Calculated properties

Cu₂ScAlO₄ [#12], -1% strain applied along the [010] axis / mBJ / calculated band gap: 2.12 eV